First-principles data

| Compound | Space group | Case | Method | Remark | Net moment [μB per atom] |
|---|---|---|---|---|---|
| FeKMo₂O₈ | P-3m1, #164 | (10-10)-oriented surface, slab thickness = 9.8 Å | HSE06 hybrid DFT | doubtful: two programs disagree under PBEsol | 0.42 |